Simulation summary

Within r²SCAN, Sc$_{2}$GeO$_{5}$ (C2/c) is found to have a peak center of the strongest Raman line of 853 cm-1, a percent area of the most intense Raman band of 12, an absolute Raman scattering efficiency of the strongest line of 61 ×10⁻⁹ per cm per sr, a sum of the scattering efficiencies of all Raman lines of 520 ×10⁻⁹ per cm per sr and a ⟨ε$_{∞}$⟩ of 3.77. Within r²SCAN, Sc$_{3}$BO$_{6}$ (Cmc2$_{1}$) is found to have a peak center of the strongest Raman line of 492 cm-1, a percent area of the most intense Raman band of 10, an absolute Raman scattering efficiency of the strongest line of 35 ×10⁻⁹ per cm per sr, a sum of the scattering efficiencies of all Raman lines of 350 ×10⁻⁹ per cm per sr and a ⟨ε$_{∞}$⟩ of 4.25. Na(N$_{2}$H$_{4}$)$_{2}$(BH$_{4}$) (Cc) was studied in r²SCAN, where its peak center of the strongest Raman line equals 2339 cm-1, its percent area of the most intense Raman band equals 12, its absolute Raman scattering efficiency of the strongest line equals 68 ×10⁻⁹ per cm per sr, its sum of the scattering efficiencies of all Raman lines equals 550 ×10⁻⁹ per cm per sr and its ⟨ε$_{∞}$⟩ equals 2.34. Within r2SCAN+rVV10 and r2SCAN, GaSe (P$\bar{6}$m2) is found to have a peak center of the strongest Raman line of 135 cm-1, a percent area of the most intense Raman band of 75, an absolute Raman scattering efficiency of the strongest line of 4100 ×10⁻⁹ per cm per sr, a sum of the scattering efficiencies of all Raman lines of 5400 ×10⁻⁹ per cm per sr and a ⟨ε$_{∞}$⟩ of 6.86. When GaSe (P-6m2) is measured, the electronic permittivity is 6.73 (ε, in the basal plane, infrared reflectivity). Within r2SCAN+rVV10 and r2SCAN, BaBS$_{3}$ (P1) is found to have a peak center of the strongest Raman line of 54 cm-1, a percent area of the most intense Raman band of 10, an absolute Raman scattering efficiency of the strongest line of 160 ×10⁻⁹ per cm per sr, a sum of the scattering efficiencies of all Raman lines of 1600 ×10⁻⁹ per cm per sr and a ⟨ε$_{∞}$⟩ of 4.43. ScGaO3 (P63cm) was studied in r²SCAN, where its peak center of the strongest Raman line equals 247 cm-1, its percent area of the most intense Raman band equals 13, its absolute Raman scattering efficiency of the strongest line equals 33 ×10⁻⁹ per cm per sr, its sum of the scattering efficiencies of all Raman lines equals 250 ×10⁻⁹ per cm per sr and its ⟨ε$_{∞}$⟩ equals 4.17. Within r²SCAN, BiGeSbO$_{6}$ (P312) is found to have a peak center of the strongest Raman line of 694 cm-1, a percent area of the most intense Raman band of 37, an absolute Raman scattering efficiency of the strongest line of 150 ×10⁻⁹ per cm per sr, a sum of the scattering efficiencies of all Raman lines of 410 ×10⁻⁹ per cm per sr and a ⟨ε$_{∞}$⟩ of 4.63. HfGe$_{2}$O$_{6}$ (C2/c) was studied in r²SCAN, where its peak center of the strongest Raman line equals 392 cm-1, its percent area of the most intense Raman band equals 20, its absolute Raman scattering efficiency of the strongest line equals 76 ×10⁻⁹ per cm per sr, its sum of the scattering efficiencies of all Raman lines equals 370 ×10⁻⁹ per cm per sr and its ⟨ε$_{∞}$⟩ equals 3.19. Within r2SCAN+rVV10 and r2SCAN, ZnInAlSe$_{4}$ (I$\bar{4}$) is found to have a peak center of the strongest Raman line of 138 cm-1, a percent area of the most intense Raman band of 39, an absolute Raman scattering efficiency of the strongest line of 1800 ×10⁻⁹ per cm per sr, a sum of the scattering efficiencies of all Raman lines of 4700 ×10⁻⁹ per cm per sr and a ⟨ε$_{∞}$⟩ of 6.24. Within r²SCAN, CuAl2AsSe2 (I-4m2) is found to have a peak center of the strongest Raman line of 163 cm-1, a percent area of the most intense Raman band of 55, an absolute Raman scattering efficiency of the strongest line of 1900 ×10⁻⁹ per cm per sr, a sum of the scattering efficiencies of all Raman lines of 3400 ×10⁻⁹ per cm per sr and a ⟨ε$_{∞}$⟩ of 7.35. zincblende InSb was studied in r2SCAN+rVV10 and r2SCAN, where its peak center of the strongest Raman line equals 178 cm-1. Within r²SCAN, HoAgSe2 (I41md) is found to have a peak center of the strongest Raman line of 52 cm-1, a percent area of the most intense Raman band of 30, an absolute Raman scattering efficiency of the strongest line of 560 ×10⁻⁹ per cm per sr, a sum of the scattering efficiencies of all Raman lines of 1900 ×10⁻⁹ per cm per sr and a ⟨ε$_{∞}$⟩ of 7.92. Ba$_{2}$Y$_{3}$Si$_{2}$O$_{8}$F$_{5}$ (Pba2) was studied in r²SCAN, where its peak center of the strongest Raman line equals 874 cm-1, its percent area of the most intense Raman band equals 11, its absolute Raman scattering efficiency of the strongest line equals 12 ×10⁻⁹ per cm per sr, its sum of the scattering efficiencies of all Raman lines equals 110 ×10⁻⁹ per cm per sr and its ⟨ε$_{∞}$⟩ equals 2.89. Within r²SCAN, InO (I4/mmm) is found to have a peak center of the strongest Raman line of 241 cm-1, a percent area of the most intense Raman band of 93, an absolute Raman scattering efficiency of the strongest line of 1700 ×10⁻⁹ per cm per sr, a sum of the scattering efficiencies of all Raman lines of 1800 ×10⁻⁹ per cm per sr and a ⟨ε$_{∞}$⟩ of 5.25. Within r²SCAN, K$_{2}$HgO$_{2}$ (I4/mmm) is found to have a peak center of the strongest Raman line of 621 cm-1, a percent area of the most intense Raman band of 62, an absolute Raman scattering efficiency of the strongest line of 230 ×10⁻⁹ per cm per sr, a sum of the scattering efficiencies of all Raman lines of 370 ×10⁻⁹ per cm per sr and a ⟨ε$_{∞}$⟩ of 2.98. Within r²SCAN, Y$_{2}$Hf$_{2}$O$_{5}$S$_{2}$ (I4/mmm) is found to have a peak center of the strongest Raman line of 612 cm-1, a percent area of the most intense Raman band of 33, an absolute Raman scattering efficiency of the strongest line of 160 ×10⁻⁹ per cm per sr, a sum of the scattering efficiencies of all Raman lines of 470 ×10⁻⁹ per cm per sr and a ⟨ε$_{∞}$⟩ of 4.79.